Calculated properties

a parallel bilayer of boron phosphide sliding from Ab Bc to Ab Ca stacking, sites lettered from the bottom, anions in capitals
functional: optB86b-vdW
remark: not checked against measurements; this method probably binds layers somewhat too strongly
interlayer binding energy: 22.15 meV Å⁻²
potential energy barrier for sliding one layer over the other: 10.70 meV per unit cell
energy barrier per unit area for interlayer sliding: 1.198 meV Å⁻²

a stack of MoSe2, WSe2 and MoSe2 (bottom to top) in AbA BcB AbA stacking, sites lettered from the bottom, anions in capitals, strained to a common lattice
functional: rev-vdW-DF2
remark: not checked against measurements; sensitive to the choice of valence shells
interlayer E_bind (per interface): 22.37 meV Å⁻²